Computed values

Q: What does DFT (r2SCAN) give for the $\mathrm{Nb_{Cu}}$ defect in stannite ZnCu$_{2}$GeTe$_{4}$ (substituted fraction x = 1/8)?
A: The substitution energy is 1.39 eV.

Task: estimate the hybrid DFT (HSE06) result for the $\mathrm{Cl_{Te}}$ defect (site 1 of 2) in monoclinic Cd$_{7}$S$_{2}$Se$_{3}$Te$_{2}$ (Cm, #8) (substituted fraction x = 1/6).
Answer: computed max. energy gap near E$_{F}$ 0.534 eV and computed E$_{LUMO}$ − E$_{HOMO}$ 0.000 eV